Relaxed structures from a DFT study of HCOOH adsorbed on Rh(211) precovered with 1.7 (MeCp) per nm²

They can include metastable forms and reference structures, such as a clean host or a free molecule. Learned potentials proposed many of the starting structures, and made any amorphous part.

A slab (C19H23O2Rh120), relaxed in rev-vdW-DF2 with the first 60 atoms held:
164
Lattice="13.4753 0 0 -2.6951 13.2031 0 0 0 25" pbc="T T F"
Rh 6.738 0 6
Rh -0.27 1.32 6
Rh 6.199 2.641 6
Rh -0.808 3.961 6
Rh 5.66 5.281 6
Rh -1.347 6.601 6
Rh 5.121 7.922 6
Rh -1.887 9.242 6
Rh 4.582 10.562 6
Rh -2.426 11.883 6
Rh 2.156 0.44 6.778
Rh 8.624 1.76 6.778
Rh 1.617 3.081 6.778
Rh 8.085 4.401 6.778
Rh 1.078 5.721 6.778
Rh 7.546 7.042 6.778
Rh 0.539 8.362 6.778
Rh 7.007 9.682 6.778
Rh 0 11.002 6.778
Rh 6.468 12.323 6.778
Rh 11.05 0.88 7.556
Rh 4.043 2.2 7.556
Rh 10.511 3.521 7.556
Rh 3.504 4.841 7.556
Rh 9.972 6.161 7.556
Rh 2.965 7.482 7.556
Rh 9.433 8.802 7.556
Rh 2.426 10.122 7.556
Rh 8.894 11.443 7.556
Rh 1.887 12.763 7.556
Rh 0 0 8.334
Rh 6.468 1.32 8.334
Rh -0.539 2.641 8.334
Rh 5.929 3.961 8.334
Rh -1.078 5.281 8.334
Rh 5.39 6.601 8.334
Rh -1.617 7.922 8.334
Rh 4.851 9.242 8.334
Rh -2.156 10.562 8.334
Rh 4.312 11.883 8.334
Rh 8.894 0.44 9.112
Rh 1.887 1.76 9.112
Rh 8.355 3.081 9.112
Rh 1.347 4.401 9.112
Rh 7.816 5.721 9.112
Rh 0.808 7.042 9.112
Rh 7.277 8.362 9.112
Rh 0.27 9.682 9.112
Rh 6.738 11.002 9.112
Rh -0.269 12.323 9.112
Rh 4.312 0.88 9.89
Rh 10.78 2.2 9.89
Rh 3.773 3.521 9.89
Rh 10.241 4.841 9.89
Rh 3.234 6.161 9.89
Rh 9.702 7.482 9.89
Rh 2.695 8.802 9.89
Rh 9.163 10.122 9.89
Rh 2.156 11.443 9.89
Rh 8.624 12.763 9.89
Rh 6.725 0.001 10.661
Rh 13.192 1.319 10.669
Rh 6.184 2.639 10.666
Rh 12.657 3.957 10.66
Rh 5.646 5.274 10.664
Rh 12.11 6.592 10.658
Rh 5.1 7.916 10.657
Rh 11.569 9.245 10.654
Rh 4.561 10.561 10.657
Rh 11.035 11.882 10.653
Rh 2.133 0.428 11.432
Rh 8.6 1.771 11.422
Rh 1.609 3.079 11.417
Rh 8.073 4.386 11.419
Rh 1.069 5.703 11.403
Rh 7.529 7.025 11.395
Rh 0.506 8.356 11.4
Rh 6.977 9.672 11.392
Rh -0.03 11.021 11.426
Rh 6.442 12.328 11.394
Rh 11.047 0.9 12.195
Rh 4.045 2.21 12.217
Rh 10.512 3.523 12.189
Rh 3.511 4.835 12.194
Rh 9.973 6.156 12.22
Rh 2.971 7.471 12.191
Rh 9.43 8.778 12.194
Rh 2.421 10.136 12.187
Rh 8.886 11.443 12.174
Rh 1.885 12.766 12.185
Rh 6.469 1.327 13.034
Rh -0.539 2.653 13.028
Rh 5.934 3.966 13.041
Rh -1.073 5.281 13.023
Rh 5.391 6.604 13.035
Rh 11.844 7.918 13.032
Rh 4.846 9.245 13.039
Rh 11.304 10.562 13.022
Rh 4.302 11.887 13.036
Rh 10.762 13.199 13.031
Rh 8.877 0.406 13.681
Rh 1.859 1.752 13.668
Rh 7.788 5.743 13.687
Rh 0.777 7.057 13.671
Rh 7.249 8.369 13.692
Rh 0.244 9.65 13.665
Rh 6.709 10.992 13.69
Rh 1.277 4.41 13.819
Rh 8.307 3.073 13.859
Rh -0.329 12.3 13.894
Rh 4.311 0.859 14.441
Rh 2.64 8.787 14.394
Rh 9.087 10.131 14.402
Rh 8.568 12.714 14.406
Rh 10.729 2.153 14.467
Rh 3.687 3.514 14.483
Rh 10.195 4.834 14.458
Rh 3.156 6.169 14.463
Rh 9.677 7.515 14.458
Rh 2.103 11.392 14.478
H -1.374 7.912 15.45
C 8.478 3.119 16.04
C 1.359 4.519 15.968
C -0.376 11.549 15.976
C -0.376 12.979 16.034
H -1.264 10.926 16.088
H 1.42 0.376 16.184
H 6.645 1.964 16.244
C 2.392 3.501 16.249
H 0.313 4.341 16.244
C 9.549 2.113 16.276
H 6.431 3.72 16.311
C 9.138 4.431 16.279
C 2.004 5.821 16.262
C 0.987 11.087 16.306
C 3.684 0.241 16.356
H 2.133 2.483 16.538
C 10.533 4.224 16.546
O -1.251 7.965 16.47
C 1.818 12.238 16.543
H 9.314 1.091 16.581
C 10.788 2.784 16.554
C 7.098 2.899 16.61
C 3.622 4.159 16.575
H 8.57 5.308 16.597
C 3.39 5.61 16.588
H 1.432 6.705 16.552
O 9.978 7.604 16.588
H 1.179 10.095 16.72
H 5.334 6.48 16.93
H 3.846 1.118 16.995
H 11.662 2.332 17.026
H 11.208 4.946 17.009
H 3.801 12.991 16.955
H 4.457 3.7 17.108
C 11.085 7.802 17.098
H 3.982 7.609 17.151
C 4.3 6.567 17.299
H 3.599 11.253 17.256
C 3.099 12.23 17.324
H 7.144 2.862 17.717
H 11.193 7.86 18.194
H 4.31 6.356 18.385
H 2.898 12.444 18.39

A slab (C19H23O2Rh120), relaxed in rev-vdW-DF2 with the first 60 atoms held:
164
Lattice="13.4753 0 0 -2.6951 13.2031 0 0 0 25" pbc="T T F"
Rh 6.738 0 6
Rh -0.27 1.32 6
Rh 6.199 2.641 6
Rh -0.808 3.961 6
Rh 5.66 5.281 6
Rh -1.347 6.601 6
Rh 5.121 7.922 6
Rh -1.887 9.242 6
Rh 4.582 10.562 6
Rh -2.426 11.883 6
Rh 2.156 0.44 6.778
Rh 8.624 1.76 6.778
Rh 1.617 3.081 6.778
Rh 8.085 4.401 6.778
Rh 1.078 5.721 6.778
Rh 7.546 7.042 6.778
Rh 0.539 8.362 6.778
Rh 7.007 9.682 6.778
Rh 0 11.002 6.778
Rh 6.468 12.323 6.778
Rh 11.05 0.88 7.556
Rh 4.043 2.2 7.556
Rh 10.511 3.521 7.556
Rh 3.504 4.841 7.556
Rh 9.972 6.161 7.556
Rh 2.965 7.482 7.556
Rh 9.433 8.802 7.556
Rh 2.426 10.122 7.556
Rh 8.894 11.443 7.556
Rh 1.887 12.763 7.556
Rh 0 0 8.334
Rh 6.468 1.32 8.334
Rh -0.539 2.641 8.334
Rh 5.929 3.961 8.334
Rh -1.078 5.281 8.334
Rh 5.39 6.601 8.334
Rh -1.617 7.922 8.334
Rh 4.851 9.242 8.334
Rh -2.156 10.562 8.334
Rh 4.312 11.883 8.334
Rh 8.894 0.44 9.112
Rh 1.887 1.76 9.112
Rh 8.355 3.081 9.112
Rh 1.347 4.401 9.112
Rh 7.816 5.721 9.112
Rh 0.808 7.042 9.112
Rh 7.277 8.362 9.112
Rh 0.27 9.682 9.112
Rh 6.738 11.002 9.112
Rh -0.269 12.323 9.112
Rh 4.312 0.88 9.89
Rh 10.78 2.2 9.89
Rh 3.773 3.521 9.89
Rh 10.241 4.841 9.89
Rh 3.234 6.161 9.89
Rh 9.702 7.482 9.89
Rh 2.695 8.802 9.89
Rh 9.163 10.122 9.89
Rh 2.156 11.443 9.89
Rh 8.624 12.763 9.89
Rh 13.19 1.317 10.647
Rh 6.18 2.642 10.662
Rh 12.65 3.966 10.654
Rh 5.644 5.281 10.662
Rh 12.122 6.604 10.652
Rh 5.111 7.918 10.663
Rh 11.573 9.238 10.665
Rh 4.561 10.558 10.662
Rh 11.03 11.873 10.654
Rh 4.025 13.2 10.659
Rh 2.134 0.419 11.415
Rh 8.604 1.769 11.398
Rh 1.589 3.076 11.398
Rh 8.053 4.414 11.436
Rh 1.059 5.739 11.422
Rh 7.53 7.02 11.425
Rh 0.523 8.351 11.429
Rh 6.987 9.674 11.402
Rh -0.023 10.998 11.425
Rh 6.45 12.32 11.384
Rh 11.053 0.889 12.182
Rh 4.05 2.192 12.192
Rh 10.506 3.544 12.204
Rh 3.501 4.856 12.194
Rh 9.972 6.16 12.175
Rh 2.964 7.484 12.189
Rh 9.435 8.776 12.201
Rh 2.425 10.126 12.214
Rh 8.893 11.447 12.211
Rh 1.888 12.758 12.187
Rh 6.474 1.309 13.031
Rh 12.917 2.642 13.008
Rh 5.914 3.962 13.03
Rh 12.386 5.285 13.01
Rh 5.38 6.61 13.031
Rh 11.85 7.91 13.023
Rh 4.843 9.252 13.029
Rh 11.313 10.562 13.036
Rh 4.315 11.885 13.043
Rh 10.774 13.2 13.005
Rh 8.865 0.424 13.694
Rh 1.851 1.779 13.675
Rh 8.323 3.05 13.687
Rh 1.318 4.365 13.669
Rh 7.238 8.39 13.674
Rh 0.242 9.672 13.669
Rh 6.729 11.018 13.698
Rh -0.339 12.334 13.826
Rh 7.761 5.716 13.891
Rh 0.743 7.013 13.893
Rh 3.713 3.507 14.4
Rh 10.221 4.817 14.448
Rh 2.68 8.779 14.446
Rh 9.102 10.113 14.417
Rh 4.239 0.89 14.455
Rh 10.716 2.134 14.452
Rh 3.18 6.112 14.489
Rh 9.677 7.503 14.459
Rh 2.075 11.436 14.467
Rh 8.594 12.745 14.473
H -0.018 2.318 15.752
C 7.849 5.06 16.008
C 0.688 6.223 15.967
C 7.568 6.463 15.995
C 0.633 7.653 16.014
C -0.221 12.457 15.986
H -0.171 5.556 16.071
H 6.575 6.894 16.121
O 12.05 0.328 16.175
C 11.729 1.608 16.233
H 7.101 4.279 16.154
H -0.286 8.226 16.159
C 3.133 0.549 16.276
C 9.281 4.878 16.324
C 2.064 5.813 16.313
C 1.98 8.169 16.341
C 0.81 11.432 16.25
H -1.267 12.292 16.269
O 12.763 2.51 16.433
C 8.801 7.208 16.352
C 9.85 6.208 16.484
C 2.847 6.998 16.55
H 0.544 10.417 16.538
C 4.524 0.329 16.575
H 2.572 1.432 16.589
C 2.055 12.081 16.553
H 8.084 9.219 16.719
H 2.284 4.837 16.752
H 6.477 1.186 16.881
H 10.885 1.87 16.912
H 9.641 4.013 16.888
H 10.798 6.4 16.986
H 2.109 9.051 16.979
H 2.913 11.618 17.046
H 5.129 2.323 17.133
H 4.728 7.908 17.079
C 8.751 8.466 17.179
C 5.452 1.28 17.271
H 4.68 6.135 17.296
H 9.749 8.912 17.292
C 4.093 7.061 17.38
H 8.359 8.252 18.191
H 5.481 1.066 18.355
H 3.831 7.201 18.445

A slab (C19H23O2Rh120), relaxed in rev-vdW-DF2 with the first 60 atoms held:
164
Lattice="13.4753 0 0 -2.6951 13.2031 0 0 0 25" pbc="T T F"
Rh 6.738 0 6
Rh -0.27 1.32 6
Rh 6.199 2.641 6
Rh -0.808 3.961 6
Rh 5.66 5.281 6
Rh -1.347 6.601 6
Rh 5.121 7.922 6
Rh -1.887 9.242 6
Rh 4.582 10.562 6
Rh -2.426 11.883 6
Rh 2.156 0.44 6.778
Rh 8.624 1.76 6.778
Rh 1.617 3.081 6.778
Rh 8.085 4.401 6.778
Rh 1.078 5.721 6.778
Rh 7.546 7.042 6.778
Rh 0.539 8.362 6.778
Rh 7.007 9.682 6.778
Rh 0 11.002 6.778
Rh 6.468 12.323 6.778
Rh 11.05 0.88 7.556
Rh 4.043 2.2 7.556
Rh 10.511 3.521 7.556
Rh 3.504 4.841 7.556
Rh 9.972 6.161 7.556
Rh 2.965 7.482 7.556
Rh 9.433 8.802 7.556
Rh 2.426 10.122 7.556
Rh 8.894 11.443 7.556
Rh 1.887 12.763 7.556
Rh 0 0 8.334
Rh 6.468 1.32 8.334
Rh -0.539 2.641 8.334
Rh 5.929 3.961 8.334
Rh -1.078 5.281 8.334
Rh 5.39 6.601 8.334
Rh -1.617 7.922 8.334
Rh 4.851 9.242 8.334
Rh -2.156 10.562 8.334
Rh 4.312 11.883 8.334
Rh 8.894 0.44 9.112
Rh 1.887 1.76 9.112
Rh 8.355 3.081 9.112
Rh 1.347 4.401 9.112
Rh 7.816 5.721 9.112
Rh 0.808 7.042 9.112
Rh 7.277 8.362 9.112
Rh 0.27 9.682 9.112
Rh 6.738 11.002 9.112
Rh -0.269 12.323 9.112
Rh 4.312 0.88 9.89
Rh 10.78 2.2 9.89
Rh 3.773 3.521 9.89
Rh 10.241 4.841 9.89
Rh 3.234 6.161 9.89
Rh 9.702 7.482 9.89
Rh 2.695 8.802 9.89
Rh 9.163 10.122 9.89
Rh 2.156 11.443 9.89
Rh 8.624 12.763 9.89
Rh 13.194 1.319 10.67
Rh 6.183 2.633 10.669
Rh 12.654 3.955 10.659
Rh 5.642 5.276 10.658
Rh 12.109 6.593 10.654
Rh 5.1 7.918 10.656
Rh 11.569 9.245 10.653
Rh 4.562 10.565 10.665
Rh 11.036 11.883 10.658
Rh 4.033 13.201 10.662
Rh 2.145 0.431 11.425
Rh 8.605 1.744 11.419
Rh 1.607 3.079 11.418
Rh 8.069 4.387 11.393
Rh 1.057 5.7 11.412
Rh 7.526 7.036 11.386
Rh 0.506 8.356 11.402
Rh 6.976 9.684 11.395
Rh -0.028 11.021 11.424
Rh 6.446 12.331 11.418
Rh 11.049 0.88 12.192
Rh 4.049 2.208 12.219
Rh 10.518 3.507 12.196
Rh 3.506 4.836 12.187
Rh 9.965 6.167 12.196
Rh 2.968 7.473 12.188
Rh 9.426 8.796 12.196
Rh 2.423 10.138 12.192
Rh 8.891 11.461 12.195
Rh 1.886 12.766 12.189
Rh 13.467 -0.001 13.024
Rh 6.469 1.321 13.04
Rh -0.533 2.644 13.03
Rh 5.928 3.972 13.037
Rh 12.391 5.275 13.037
Rh 5.397 6.6 13.034
Rh 11.842 7.918 13.03
Rh 4.844 9.235 13.036
Rh 11.303 10.565 13.019
Rh 4.304 11.892 13.042
Rh 1.865 1.755 13.667
Rh 8.327 3.105 13.681
Rh 7.793 5.726 13.692
Rh 0.775 7.055 13.672
Rh 7.254 8.348 13.689
Rh 0.244 9.649 13.665
Rh 6.714 10.97 13.673
Rh 8.845 0.428 13.84
Rh 1.282 4.407 13.833
Rh -0.334 12.3 13.886
Rh 10.173 4.84 14.401
Rh 2.639 8.789 14.395
Rh 9.099 10.097 14.401
Rh 4.304 0.855 14.452
Rh 10.728 2.211 14.464
Rh 3.703 3.517 14.471
Rh 3.165 6.172 14.452
Rh 9.687 7.479 14.463
Rh 2.095 11.394 14.494
Rh 8.564 12.723 14.484
H -1.332 7.89 15.438
C 9.045 0.475 16.004
C 1.424 4.522 15.992
H -1.315 10.907 16.047
C -0.428 11.536 15.951
C -0.433 12.967 16.011
H 1.361 0.366 16.148
H 8.01 0.267 16.292
C 9.639 1.803 16.276
C 2.472 3.515 16.264
H 0.383 4.335 16.281
C 2.059 5.831 16.273
H 6.283 10.828 16.307
C 0.932 11.074 16.296
C 7.41 12.681 16.32
C 3.622 0.229 16.352
O -1.205 7.921 16.457
C 11.326 0.2 16.571
C 11.037 1.633 16.559
H 2.225 2.5 16.567
H 9.039 2.665 16.569
C 3.706 4.19 16.555
C 3.455 5.638 16.572
H 1.482 6.709 16.57
O 10.025 7.546 16.585
C 1.751 12.229 16.557
H 1.117 10.082 16.715
H 5.396 6.528 16.869
H 7.94 10.67 16.943
C 7.064 11.338 16.898
H 3.778 1.104 16.995
H 11.685 2.377 17.024
H 4.577 3.745 17.041
H 4.035 7.646 17.107
C 11.138 7.733 17.089
H 9.511 12.977 17.059
H 3.639 11.381 17.196
C 4.369 6.609 17.257
H 3.555 13.161 17.265
C 2.981 12.235 17.413
H 6.676 11.464 17.928
H 11.255 7.756 18.185
H 4.401 6.407 18.344
H 2.699 12.186 18.481

A slab (C19H23O2Rh120), relaxed in rev-vdW-DF2 with the first 60 atoms held:
164
Lattice="13.4753 0 0 -2.6951 13.2031 0 0 0 25" pbc="T T F"
Rh 6.738 0 6
Rh -0.27 1.32 6
Rh 6.199 2.641 6
Rh -0.808 3.961 6
Rh 5.66 5.281 6
Rh -1.347 6.601 6
Rh 5.121 7.922 6
Rh -1.887 9.242 6
Rh 4.582 10.562 6
Rh -2.426 11.883 6
Rh 2.156 0.44 6.778
Rh 8.624 1.76 6.778
Rh 1.617 3.081 6.778
Rh 8.085 4.401 6.778
Rh 1.078 5.721 6.778
Rh 7.546 7.042 6.778
Rh 0.539 8.362 6.778
Rh 7.007 9.682 6.778
Rh 0 11.002 6.778
Rh 6.468 12.323 6.778
Rh 11.05 0.88 7.556
Rh 4.043 2.2 7.556
Rh 10.511 3.521 7.556
Rh 3.504 4.841 7.556
Rh 9.972 6.161 7.556
Rh 2.965 7.482 7.556
Rh 9.433 8.802 7.556
Rh 2.426 10.122 7.556
Rh 8.894 11.443 7.556
Rh 1.887 12.763 7.556
Rh 0 0 8.334
Rh 6.468 1.32 8.334
Rh -0.539 2.641 8.334
Rh 5.929 3.961 8.334
Rh -1.078 5.281 8.334
Rh 5.39 6.601 8.334
Rh -1.617 7.922 8.334
Rh 4.851 9.242 8.334
Rh -2.156 10.562 8.334
Rh 4.312 11.883 8.334
Rh 8.894 0.44 9.112
Rh 1.887 1.76 9.112
Rh 8.355 3.081 9.112
Rh 1.347 4.401 9.112
Rh 7.816 5.721 9.112
Rh 0.808 7.042 9.112
Rh 7.277 8.362 9.112
Rh 0.27 9.682 9.112
Rh 6.738 11.002 9.112
Rh -0.269 12.323 9.112
Rh 4.312 0.88 9.89
Rh 10.78 2.2 9.89
Rh 3.773 3.521 9.89
Rh 10.241 4.841 9.89
Rh 3.234 6.161 9.89
Rh 9.702 7.482 9.89
Rh 2.695 8.802 9.89
Rh 9.163 10.122 9.89
Rh 2.156 11.443 9.89
Rh 8.624 12.763 9.89
Rh 13.189 1.314 10.65
Rh 6.18 2.641 10.662
Rh 12.646 3.966 10.662
Rh 5.645 5.279 10.66
Rh 12.115 6.6 10.664
Rh 5.109 7.916 10.661
Rh 11.575 9.236 10.668
Rh 4.562 10.559 10.659
Rh 11.037 11.877 10.652
Rh 4.024 13.2 10.659
Rh 2.135 0.419 11.414
Rh 8.604 1.768 11.392
Rh 1.586 3.076 11.401
Rh 8.06 4.405 11.422
Rh 1.058 5.741 11.422
Rh 7.531 7.025 11.413
Rh 0.526 8.352 11.426
Rh 6.984 9.667 11.395
Rh -0.024 10.999 11.427
Rh 6.449 12.321 11.384
Rh 11.042 0.9 12.189
Rh 4.049 2.191 12.189
Rh 10.508 3.528 12.232
Rh 3.504 4.857 12.191
Rh 9.971 6.152 12.197
Rh 2.963 7.485 12.185
Rh 9.442 8.78 12.197
Rh 2.426 10.131 12.211
Rh 8.892 11.438 12.174
Rh 1.884 12.759 12.187
Rh 6.472 1.312 13.033
Rh 12.926 2.642 13.029
Rh 5.924 3.966 13.04
Rh 12.387 5.284 13.029
Rh 5.383 6.615 13.035
Rh 11.856 7.91 13.025
Rh 4.844 9.253 13.029
Rh 11.31 10.563 13.032
Rh 4.314 11.891 13.036
Rh 10.772 13.2 13.025
Rh 8.879 0.428 13.689
Rh 1.858 1.771 13.672
Rh 8.335 3.042 13.68
Rh 1.329 4.37 13.666
Rh 7.248 8.394 13.676
Rh 0.242 9.675 13.672
Rh 6.712 11.009 13.688
Rh 7.751 5.731 13.812
Rh -0.34 12.326 13.843
Rh 0.751 7.018 13.902
Rh 3.72 3.507 14.396
Rh 2.693 8.783 14.437
Rh 9.097 10.142 14.405
Rh 8.563 12.726 14.4
Rh 4.243 0.895 14.459
Rh 10.795 2.165 14.462
Rh 10.131 4.811 14.508
Rh 3.186 6.114 14.48
Rh 9.639 7.494 14.471
Rh 2.079 11.437 14.466
H -0.151 2.746 15.395
C 7.828 5.849 15.963
C 0.716 6.26 15.985
C 0.691 7.69 16.032
C -0.229 12.41 16.017
H 7.578 3.019 16.149
H -0.161 5.62 16.097
H 6.776 5.698 16.229
H -0.216 8.279 16.183
C 3.119 0.524 16.263
C 8.815 4.791 16.295
C 2.087 5.821 16.317
C 8.493 7.139 16.259
C 2.05 8.178 16.349
H -1.981 11.159 16.302
C 0.851 11.416 16.252
H -2.333 12.893 16.253
O -0.005 2.727 16.415
C 2.897 6.989 16.541
C 4.51 0.327 16.557
H 2.536 1.397 16.566
O 11.294 2.068 16.563
C 10.068 5.432 16.6
C 9.868 6.883 16.581
H 7.938 8.033 16.551
H 0.606 10.401 16.564
C -1.599 12.148 16.6
C 2.082 12.091 16.554
H 2.295 4.837 16.742
C 8.329 3.472 16.825
H 4.865 7.789 16.929
H 5.172 1.056 17.025
H 9.137 2.749 16.979
H 2.204 9.059 16.983
H 2.958 11.647 17.029
C 12.394 2.342 17.055
H 10.889 4.958 17.143
H 10.545 7.585 17.069
H 4.69 6.052 17.285
C 4.179 7.024 17.321
H -1.553 12.187 17.707
H 7.824 3.644 17.795
H 12.55 2.273 18.145
H 3.974 7.264 18.381
